First-principles data

| crystal | space group | method | mean atomic volume [A^3/atom] |
|---|---|---|---|
| PtPd | #65 | PET-OMat-S (machine-learned potential) | 16 |